DFT results

Li$_{5}$CuO$_{2}$Te in P4/mmm, #123
functional: PET-MAD-S 1.6 (machine-learned potential)
remark: without LO-TO splitting
highest optical phonon frequency at Γ: 619 1/cm

Li2CaI4 in C2/m
functional: PET-OMat-S (machine-learned potential)
remark: without LO-TO splitting
highest optical phonon frequency at Γ: 296 1/cm

Na$_{3}$NbS$_{2}$Se$_{2}$ in Fmm2, #42
functional: r2SCAN
remark: without LO-TO splitting
highest optical phonon frequency at Γ: 435 1/cm

Sr$_{2}$ZnTe$_{2}$F$_{2}$ in P-4m2, #115, ε$_{biax}$ = +3.6% in the (100) plane, all other strains zero
functional: r2SCAN
remark: without LO-TO splitting
highest optical phonon frequency at Γ: 260 1/cm

Ag$_{2}$Cu$_{3}$Zn in P4/mmm, #123
functional: PBEsol
remark: without LO-TO splitting
highest optical phonon frequency at Γ: 220 1/cm

Rb$_{3}$BiSe$_{4}$ in I-43m, #217
functional: PBEsol
remark: without LO-TO splitting
highest optical phonon frequency at Γ: 193 1/cm

InGa$_{2}$BSb$_{3}$P in Cm, #8, same cell size and shape as InGa$_{2}$BAs$_{3}$P
functional: PET-OMAD-S (machine-learned potential)
remark: without LO-TO splitting
highest optical phonon frequency at Γ: 683 1/cm

Zr3Mg2 in R-3m
functional: EAM (force field)
remark: without LO-TO splitting
highest optical phonon frequency at Γ: 321 1/cm

CdBiS2Br in C2/m
functional: r2SCAN
remark: without LO-TO splitting
highest optical phonon frequency at Γ: 303 1/cm

InSiTe3 in P-31m, -2.4% uniaxial strain along [1-100]
functional: HSE06+D3
remark: without LO-TO splitting
highest optical phonon frequency at Γ: 501 1/cm

MgHf$_{2}$C in R-3m, #166
functional: PBEsol
remark: without LO-TO splitting
highest optical phonon frequency at Γ: 608 1/cm

Sb$_{3}$GaS$_{3}$Se$_{3}$ in R3, #146
functional: PBEsol
remark: without LO-TO splitting
highest optical phonon frequency at Γ: 275 1/cm